Computed values

crystal; symmetry; case; functional; result
L12 PtNi3; Pm-3m; Ta_Ni defect, 1 out of 24; BEEF-vdW; "density of states within about 0.4 eV of the Fermi level 1.454 states/eV per atom; spin polarisation near the Fermi level -47.90 %; net spin moment of the cell 14.9 μB; largest spin moment on one atom 0.692 μB"
Nb14PtSn; Cmmm; Zr_Nb defect (site 6 of 6), Zr doping level: 7.14%; r2SCAN+rVV10; density of states within about 0.4 eV of the Fermi level 1.001 states/eV per atom